{"compound": "ordered Al₁.₅Ga₀.₅Se₃", "space_group": "R3", "method": "MACE-MPA-0 (machine-learned potential)", "volume [Å³ per atom]": 21.2}
{"compound": "alpha-PbO₂", "system": "+2% biaxial strain in the (100) plane", "method": "DFT-HSE06", "remark": "doubtful: the step to a band edge, which was taken from another method's bands, may not hold here", "calculated band gap [eV]": 0.00, "experiment": "unstrained PbO2 (β, P42/mnm): optical gap = 1.7 eV"}
{"compound": "HfTiN", "space_group": "Pmn2₁", "system": "-1.2% biaxial strain in the (010) plane", "method": "DFT-PBEsol", "volume [Å³ per atom]": 13.4}
{"compound": "orthorhombic ZnGeN₂", "method": "PBE+D3", "calculated band gap [eV]": 1.78, "experiment": "band gap = 3.4 eV (vapor-liquid-solid grown, photoluminescence)"}
{"compound": "La₂Y₂Si₃", "space_group": "P6̄m2", "method": "DFT-PBEsol", "volume [Å³ per atom]": 30.4}
{"compound": "TiSSe", "system": "sheet", "method": "HSEsol", "calculated band gap [eV]": 0.00}
{"compound": "MoPb₂", "space_group": "P6₂22", "method": "DFT-PBE", "lowest optical phonon at the zone centre (negative if imaginary) [cm⁻¹]": 44.14}
{"compound": "Lu2Ni12P7", "space_group": "P-6", "method": "DFT-PBEsol", "lattice constant a [Å]": 8.914, "lattice constant c [Å]": 3.607, "density [g/cm³]": 8.502, "mean distance to the nearest neighbour [Å]": 2.260, "shortest distance from Lu to its first shell of neighbours [Å]": 2.804, "longest distance from Lu to its first shell of neighbours [Å]": 3.160}